First-principles data

Compound & Space group & Method & Remark & Result \\
\hline
lanthanum yttrium oxide La7YO12 & Pm, no. 6 & PBEsol & - & E_mix (ref. Y2O3 and La2O3, both Pnma) 21.93 meV/atom; hole effective mass m_h* harmonically averaged over directions 3.690 m0 \\
LaYO3 & Pmn21 & WC & doubtful: it includes the strain energy of another functional's geometry & E_mix (ref. Y2O3 and La2O3, both Pnma) 36.75 meV/atom \\